Simulation summary

When a neutral iron vacancy in Fe2Pd3 in Cmcm, no. 63 is calculated with r²SCAN, the change of the net moment by a vacancy is -3.28 μB.
We ran r²SCAN+rVV10 on a neutral N vacancy in Li2SnN2 in P-3m1 and found that its change of the net moment by a vacancy is 1 μB.